crystal & symmetry & method & result \\
\hline
Ac3AlS6 & Cmc21 & r²SCAN & hydrostatic piezoelectric strain constant 2.6 pC/N; minimum principal strain per unit electric field along the polar axis 0.1 pC/N; largest shear component of the piezoelectric tensor dij 3.7 pC/N; largest squared coupling factor of the thickness-shear mode 0.3 % \\
RbZn2Cl5 & P31m & r²SCAN+rVV10 & hydrostatic piezoelectric strain constant 13.4 pC/N; minimum principal strain per unit electric field along the polar axis -1.9 pC/N; largest shear component of the piezoelectric tensor dij 16.4 pC/N; largest squared coupling factor of the thickness-shear mode 4.6 % \\
K2CdSnS4 & Pc & r²SCAN & hydrostatic piezoelectric strain constant 14.3 pC/N; largest shear component of the piezoelectric tensor dij 37.5 pC/N; largest squared coupling factor of the thickness-shear mode 9.8 % \\
Ca2IrH5 & I4mm & r²SCAN & hydrostatic piezoelectric strain constant 1.1 pC/N; minimum principal strain per unit electric field along the polar axis -0.6 pC/N; largest shear component of the piezoelectric tensor dij 2.6 pC/N; largest squared coupling factor of the thickness-shear mode 0.2 % \\
Ca2SbO3(OH)3 & Cm & r²SCAN & hydrostatic piezoelectric strain constant 18.0 pC/N; largest shear component of the piezoelectric tensor dij 20.0 pC/N; largest squared coupling factor of the thickness-shear mode 14.9 % \\
MgS & P63mc & r²SCAN & hydrostatic piezoelectric strain constant 0.4 pC/N; minimum principal strain per unit electric field along the polar axis -3.8 pC/N; largest shear component of the piezoelectric tensor dij 11.3 pC/N; largest squared coupling factor of the thickness-shear mode 5.6 % \\
NaBaP & P-62m & r²SCAN & hydrostatic piezoelectric strain constant 0.0 pC/N; largest shear component of the piezoelectric tensor dij 1.5 pC/N; largest squared coupling factor of the thickness-shear mode 0.0 % \\
NaHoTi2O6 & Pm & r²SCAN & hydrostatic piezoelectric strain constant 25.0 pC/N; largest shear component of the piezoelectric tensor dij 50.6 pC/N; largest squared coupling factor of the thickness-shear mode 19.9 % \\
NaNbO3 & R3c & r²SCAN & hydrostatic piezoelectric strain constant 13.9 pC/N; minimum principal strain per unit electric field along the polar axis -0.9 pC/N; largest shear component of the piezoelectric tensor dij 174.0 pC/N; largest squared coupling factor of the thickness-shear mode 65.3 % \\
HgAl2S4 & I-4 & r²SCAN & hydrostatic piezoelectric strain constant 0.0 pC/N; largest shear component of the piezoelectric tensor dij 12.4 pC/N; largest squared coupling factor of the thickness-shear mode 5.2 % \\
Sr2GeO4 & Pna21 & r²SCAN & hydrostatic piezoelectric strain constant 1.0 pC/N; minimum principal strain per unit electric field along the polar axis -6.2 pC/N; largest shear component of the piezoelectric tensor dij 13.4 pC/N; largest squared coupling factor of the thickness-shear mode 4.9 % \\
ordered Zr0.5Ti0.5O2 & Pnc2 & r²SCAN & hydrostatic piezoelectric strain constant 13.8 pC/N; minimum principal strain per unit electric field along the polar axis -7.4 pC/N; largest shear component of the piezoelectric tensor dij 144.1 pC/N; largest squared coupling factor of the thickness-shear mode 50.1 % \\
tetragonal PbTiO3 & P4mm & r²SCAN & hydrostatic piezoelectric strain constant 72.2 pC/N; minimum principal strain per unit electric field along the polar axis -16.6 pC/N; largest shear component of the piezoelectric tensor dij 86.4 pC/N; largest squared coupling factor of the thickness-shear mode 29.4 % \\
La3O3(BO3) & Cmc21 & r²SCAN & hydrostatic piezoelectric strain constant 2.0 pC/N; minimum principal strain per unit electric field along the polar axis -0.2 pC/N; largest shear component of the piezoelectric tensor dij 7.5 pC/N; largest squared coupling factor of the thickness-shear mode 0.7 % \\
Li2BeH4 & Pmn21 & r²SCAN & hydrostatic piezoelectric strain constant 4.2 pC/N; minimum principal strain per unit electric field along the polar axis -11.4 pC/N; largest shear component of the piezoelectric tensor dij 27.4 pC/N; largest squared coupling factor of the thickness-shear mode 17.7 % \\
ordered Cs0.2Li0.8Cl & Amm2 & r²SCAN & hydrostatic piezoelectric strain constant 6.1 pC/N; minimum principal strain per unit electric field along the polar axis -14.2 pC/N; largest shear component of the piezoelectric tensor dij 39.0 pC/N; largest squared coupling factor of the thickness-shear mode 18.2 % \\
Na2SrGeO4 & Cmc21 & r²SCAN & hydrostatic piezoelectric strain constant 14.0 pC/N; minimum principal strain per unit electric field along the polar axis -20.7 pC/N; largest shear component of the piezoelectric tensor dij 48.5 pC/N; largest squared coupling factor of the thickness-shear mode 8.7 % \\
rhombohedral BiAlO3 & R3c & r²SCAN & hydrostatic piezoelectric strain constant 26.9 pC/N; minimum principal strain per unit electric field along the polar axis 4.6 pC/N; largest shear component of the piezoelectric tensor dij 137.9 pC/N; largest squared coupling factor of the thickness-shear mode 48.4 % \\
Ca3Ga3TaSi2O14 & P321 & r²SCAN & hydrostatic piezoelectric strain constant 0.0 pC/N; largest shear component of the piezoelectric tensor dij 38.3 pC/N; largest squared coupling factor of the thickness-shear mode 6.0 % \\
ferroelectric perovskite CdTiO3 & Pna21 & r²SCAN & hydrostatic piezoelectric strain constant 27.7 pC/N; minimum principal strain per unit electric field along the polar axis -11.4 pC/N; largest shear component of the piezoelectric tensor dij 46.9 pC/N; largest squared coupling factor of the thickness-shear mode 14.3 % \\
Sr2SiSeS3 & P21 & r²SCAN & hydrostatic piezoelectric strain constant 13.5 pC/N; minimum principal strain per unit electric field along the polar axis -3.3 pC/N; largest shear component of the piezoelectric tensor dij 16.4 pC/N; largest squared coupling factor of the thickness-shear mode 5.3 % \\
ordered Ge0.25Si0.75O2 & C2 & r²SCAN & hydrostatic piezoelectric strain constant 0.8 pC/N; minimum principal strain per unit electric field along the polar axis -1.5 pC/N; largest shear component of the piezoelectric tensor dij 3.2 pC/N; largest squared coupling factor of the thickness-shear mode 0.5 % \\
Ga2O3 & Cc & r²SCAN & hydrostatic piezoelectric strain constant 21.1 pC/N; largest shear component of the piezoelectric tensor dij 50.8 pC/N; largest squared coupling factor of the thickness-shear mode 30.5 % \\
NaBe4TaO7 & F-43m & r²SCAN & hydrostatic piezoelectric strain constant 0.0 pC/N; largest shear component of the piezoelectric tensor dij 0.5 pC/N; largest squared coupling factor of the thickness-shear mode 0.0 % \\
Li4SrGe2O7 & Cc & r²SCAN & hydrostatic piezoelectric strain constant 1.2 pC/N; largest shear component of the piezoelectric tensor dij 21.7 pC/N; largest squared coupling factor of the thickness-shear mode 11.6 % \\
KIO3 & R3c & r²SCAN & hydrostatic piezoelectric strain constant 47.5 pC/N; largest shear component of the piezoelectric tensor dij 66.4 pC/N; largest squared coupling factor of the thickness-shear mode 20.3 % \\
CaMgAsH & P3m1 & r²SCAN & hydrostatic piezoelectric strain constant 144.2 pC/N; minimum principal strain per unit electric field along the polar axis -36.2 pC/N; largest shear piezoelectric strain coefficient in any orientation 195.2 pC/N; largest squared coupling factor of the thickness-shear mode 57.6 % \\
ordered Cs0.25Li0.75Cl & I-4m2 & r²SCAN & hydrostatic piezoelectric strain constant 0.0 pC/N; largest shear component of the piezoelectric tensor dij 11.6 pC/N; largest squared coupling factor of the thickness-shear mode 3.2 % \\
Cs2S3 & Cmc21 & r²SCAN+rVV10 & hydrostatic piezoelectric strain constant 0.7 pC/N; minimum principal strain per unit electric field along the polar axis -7.9 pC/N; largest shear component of the piezoelectric tensor dij 16.0 pC/N; largest squared coupling factor of the thickness-shear mode 1.6 % \\
Na2W4O13 & C2 & r²SCAN & hydrostatic piezoelectric strain constant 10.1 pC/N; minimum principal strain per unit electric field along the polar axis -20.8 pC/N; largest shear component of the piezoelectric tensor dij 43.6 pC/N; largest squared coupling factor of the thickness-shear mode 19.4 % \\
Li2TiO3 & Cmc21 & r²SCAN & hydrostatic piezoelectric strain constant 2.8 pC/N; minimum principal strain per unit electric field along the polar axis -8.6 pC/N; largest shear component of the piezoelectric tensor dij 19.9 pC/N; largest squared coupling factor of the thickness-shear mode 14.2 % \\
Na3VO4 & Pmn21 & r²SCAN & hydrostatic piezoelectric strain constant 3.4 pC/N; minimum principal strain per unit electric field along the polar axis -11.1 pC/N; largest shear component of the piezoelectric tensor dij 27.4 pC/N; largest squared coupling factor of the thickness-shear mode 21.1 % \\